## HgZn2SeTe2 (Imm2)
ωB97X results
calculated bandgap: 5.17 eV

## SrGaH5 (F-43m), on the lattice of BaGaH5
TASK results
calculated bandgap: 4.12 eV

## YHfNbO6 (P-31c), on the lattice of LaHfNbO6
WC results
calculated bandgap: 3.52 eV

## HfPdNi2Ge2 (P4mm), +1% biaxial strain in the (001) plane
WC results
calculated bandgap: 0.00 eV

## BiSeCl (P63mc)
rVV10 results
calculated bandgap: 1.10 eV

## Rh2AuGe (P4/mmm)
HSE06 results
calculated bandgap: 0.00 eV

## HfZrO4 (P-4m2), at 2.5 GPa
HSE06 results
calculated bandgap: 5.71 eV

## AuSn2In (I4/mmm), on the lattice of AuAg2In
HSE06 results
calculated bandgap: 0.00 eV